DFT results

Sc4HfRu (110) surface (space group P4/mmm), t_film = 4.5 Å by PET-OMAD-S (machine-learned potential) => E_surf 1.22 J m⁻²